* monoclinic hafnium dioxide (P2$_1$/c), S incorporated on the O sublattice (S$_{O}$), on the O site with 3 Hf neighbours at a mean 2.08 Å, net spin 0 μB at charge +6 and 1 μB at charge +5, in a metastable form at charge +5: DFT (r2SCAN) (remark: it has rearranged away from the named sites; the same atoms are lower as another defect; one charge is never the lowest (negative U); an unsure charge correction; such values missed their lab check) E$_{rel}$ (q = +6, from the q = +5 geometry) 2.50 eV, Huang-Rhys parameter for charge state +6, from the relaxed geometry of charge state +5 41, effective phonon energy ħΩ in charge state +6, along the +6/+5 configuration coordinate 59 meV, E$_{rel}$ (q = +5, from the q = +6 geometry) 1.59 eV, Huang-Rhys parameter for charge state +5, from the relaxed geometry of charge state +6 48, effective phonon energy ħΩ in charge state +5, along the +6/+5 configuration coordinate 29 meV